Simulation summary

1. CoV2S6 (C2/m), on the lattice of MnV2S6: r2SCAN+D3(BJ) calculated bandgap energy 0.00 eV
2. TiZn10Zr (#12): vdW-DF3-opt1 E_f -0.16 eV atom⁻¹
3. AgAu2Zn (#123), at a pressure of 12 GPa: HSE06 (remark: without LO-TO splitting) top zone-centre optical mode 200 cm⁻¹
4. Ca2F2Se (#164): r2SCAN+D3(BJ)-ATM direction-averaged optical dielectric constant 3.407, n_avg (long-wavelength limit, mean over directions) 1.846, birefringence n∥ − n⊥ relative to the optic axis -0.104
5. NiPd2Zn (#225), with the lattice vectors of NiAu2Zn: mBEEF D(E) averaged from about 0.2 eV below to about 0.2 eV above EF 0.874 states/eV per atom, ⟨vF⟩ 2.266 10⁵ m/s, spin polarisation near the Fermi level -80.22 %, highest spin magnetic moment among all atomic sites 0.937 μ_B
6. InNi2PdSb (#156): HISS calculated bandgap energy 0.00 eV
7. As2CoRuSr (#119): MACE-MPA-0 (machine-learned potential) elastic stiffness c44 25.69 GPa, VRH Poisson's ratio 0.313, vL (polycrystal) 4.243 km s⁻¹, speed of sound (shear waves, polycrystal) 2.215 km s⁻¹, elastic Debye temperature θD 274.7 K
8. AgCu3InMg (#160): r2SCAN E_f -0.06 eV atom⁻¹